DFT results

Calculations on a (11-20) slab of Al3Cu3Pt4 (P3m1, #156) (4.2 Å film) with PET-OMat-S (machine-learned potential) yield a surface energy of 1.2 J/m².
With r²SCAN+SOC, we obtain for a (10-10) slab of Al3RuNb2 (P63/mmc, #194) (4.5 Å film) (remark: doubtful: it includes the strain energy of another functional's geometry) a surface energy of 2.0 J/m².
With HSEsol+SOC, we obtain for a (110) slab of AlMoTi2 (P4/mmm, #123) (9.1 Å film) (remark: doubtful: it includes the strain energy of another functional's geometry) a surface energy of 2.5 J/m².
With WC, we obtain for a (110) slab of Pd5Hf3 (P4/mmm, #123) (9.6 Å film) (remark: doubtful: it includes the strain energy of another functional's geometry) a surface energy of 1.8 J/m².
With HSE06, we obtain for a (001) slab of InPdSr (Pnma, #62) (4.2 Å film) (remark: doubtful: it includes the strain energy of another functional's geometry) a surface energy of 0.7 J/m².
With GGA-PBEsol, we obtain for a (100) slab of In2PdIrBa (P4/nmm, #129) (7.0 Å film) a surface energy of 0.9 J/m².
With HSE06, we obtain for a (11-20) slab of Hf2CSb (P63/mmc, #194) (6.8 Å film) (remark: doubtful: it includes the strain energy of another functional's geometry) a surface energy of 1.9 J/m².
With r²SCAN, we obtain for a (0001) slab of Al3Mo2V2 (R-3m, #166) (18.4 Å film) a surface energy of 2.2 J/m².
With SevenNet-0 (machine-learned potential), we obtain for the (100) surface of AgZnPO4 (I-4) (7.7 Å film) a surface energy of 0.5 J/m².
Calculations on a (0001) slab of AlGaP2 (R-3m, #166) (12.9 Å film) with HSE06 (remark: doubtful: it includes the strain energy of another functional's geometry) yield a surface energy of 1.7 J/m².
With mBEEF, we obtain for a (010) slab of Al4Ni4CoTi (Cm, #8) (6.1 Å film) (remark: doubtful: it includes the strain energy of another functional's geometry) a surface energy of 1.9 J/m².
Calculations on a (110) slab of Pd5Sc4Ca (P4/mmm, #123) (7.0 Å film) with PET-MAD-S 1.6 (machine-learned potential) yield a surface energy of 1.2 J/m².